* (2×2)-O_hcp/Ru(0001) at θ_O = 0.25, surface Ru atom (bonded to 9 Ru, and to C of the adsorbate; 1.2 Å below the adsorbate-free surface's top heavy atom) beside intact adsorbed hexafluorobutadiene, areal coverage of 0.99 per square nanometer: RPBE ΔSCF on r²SCAN+rVV10 geometries (remark: its lab check passed, but had no case like this; at best metastable, as a reacted form is lower; a bond of the surface opens) binding energy Eb of the ruthenium 3d5/2 level with respect to the Fermi energy after calibration to one experimental line 279.62 eV, Ru 3d5/2 chemical shift referenced to the substrate's own Ru 3d5/2 line -0.38 eV
* bare RuAl(110) surface, surface Ru atom (bonded to H, 6 Al and 4 Ru, and to S of the adsorbate; 0.2 Å above the adsorbate-free surface's top heavy atom) beside reacted EtSH (split into C2H5S (on Ru) and H (on Ru)), areal coverage of 1.00 per square nanometer: r²SCAN ΔSCF on r²SCAN+rVV10 geometries (remark: its lab check passed, but had no case like this; its calibration, in a metal, may not carry over; other products may be lower) binding energy Eb of the ruthenium 3d5/2 level with respect to the Fermi energy after calibration to one experimental line 279.12 eV